Crystal, Symmetry, Method, Cell volume per atom [Å3/atom]
ZnHfO3, "R3c, No. 161", SevenNet-l3i5 (machine-learned potential), 12